{"formula": "AlSiP", "sg": "P3m1", "case": "-1.5% uniaxial strain along [0001]", "xc": "DFT (LDA)", "volume [Å³ per atom]": 19.8}
{"formula": "Ga4InAs2Sb3", "sg": "R3m", "case": "+0.75% [0001] uniaxial strain", "xc": "DFT-PBEsol", "volume [Å³ per atom]": 27.4}
{"formula": "YSc3O6", "sg": "R-3", "xc": "r²SCAN+D3(BJ)", "volume [Å³ per atom]": 12.6}
{"formula": "Ge2Si", "sg": "I4/mcm", "xc": "SevenNet-l3i5 (machine-learned potential)", "volume [Å³ per atom]": 18.3}
{"formula": "Al5CuY3", "sg": "P-62m", "xc": "DFT-PBEsol", "volume [Å³ per atom]": 19.8}
{"formula": "NaSr2InBr6", "sg": "R3", "xc": "r²SCAN+D3(BJ)-ATM", "volume [Å³ per atom]": 35.9}
{"formula": "In4GaAsBi4", "sg": "R3m", "xc": "PET-OMat-S (machine-learned potential)", "volume [Å³ per atom]": 36.8}
{"formula": "ZnSiP2", "sg": "P-4m2", "xc": "DFT-PBEsol", "volume [Å³ per atom]": 18.7}